DFT results

- O vacancy decorated with NH near the interface of amorphous HfO2 on amorphous In2O3, 0.0 angstroms inside the HfO2 (amorphous) from interface 1: r2SCAN meta-GGA (remark: one site in one model; the glass itself may hold the carrier; the passivant doesn't stay bonded at the defect; the defect moves or rebonds away from this site; includes a wider rearrangement of the stack; the same calculation in HSE06 missed its lab check) transition level above valence band of amorphous In2O3 (+3/0) 0.87 eV